Calculated properties

Compound	Symmetry	System	Theory	Lattice thermal conductivity along the most conductive direction at 300 K (BTE, r2SCAN) [W/mK]	Average LTC at 300 K excluding isotope scattering, from r2SCAN Boltzmann transport calculations [W/mK]	Relative weight of four-phonon processes in the scattering of heat-conducting phonons at 300 K (r2SCAN Boltzmann transport) [%]	Cutoff MFP giving half of the total lattice thermal conductivity at 300 K by the BTE with the r2SCAN meta-GGA [nm]	κ_lat along the a axis at 300 K from the phonon Boltzmann equation in r2SCAN [W/mK]	Component of the lattice thermal conductivity tensor along b at 300 K (DFT-r2SCAN, BTE) [W/mK]
monoclinic Pt8Y8O27	C2	temperature: 300, grain: 50	r2SCAN	15.32	14.47	3.3	237.1	14.23	15.12
monoclinic AlS	P2/m	temperature: 300	r2SCAN	21.01	10.81	7.9	56.9	8.60	21.01